Computed values

Q: What does RPBE on rescaled rev-vdW-DF2 geometries give for Zn in place of one Si atom 4.6 Å below the Si/Ti-terminated C54-TiSi2(131) surface (axes a < b < c) (remark: the same calculation in rev-vdW-DF2 missed its lab check on pure metals)?
A: The substitutional energy of Zn at the Si site (μ_Zn and μ_Si from the pure solids) is 1.09 eV.